Simulation summary

compound & space group & method & G [GPa] & Young's modulus E [GPa] & Poisson's ratio & mass density [g/cm^3] & B [GPa] & A^U \\
\hline
GaIn$_8$Pd$_3$ & #221 & r²SCAN & 27.2 & 72.8 & 0.34 & 8.11 & 75.9 & 0.06 \\
YCo2GeC & Cmcm & r²SCAN & 86.6 & 219 & 0.26 & 7.17 & 152 & 0.29 \\
Yb2Ag7 & Cmcm & r²SCAN & 30.2 & 80.4 & 0.33 & 10.1 & 78.5 & 0.09 \\
FeTi$_6$Te$_2$ & #189 & r²SCAN & 62.9 & 160 & 0.27 & 6.35 & 117 & 0.19 \\
LaBN$_2$ & #167 & r²SCAN & 55.3 & 147 & 0.33 & 5.66 & 131 & 0.78 \\
ZnIr$_4$La$_2$P$_3$ & #115 & r²SCAN & 70.5 & 187 & 0.33 & 11.7 & 181 & 0.13 \\
Ru$_7$Ca$_2$O$_{18}$ & #2 & r²SCAN & 57.3 & 149 & 0.30 & 5.75 & 123 & 1.6 \\
AuAgSr$_2$ & #38 & r²SCAN & 16.9 & 43.9 & 0.30 & 6.55 & 36.2 & 0.19 \\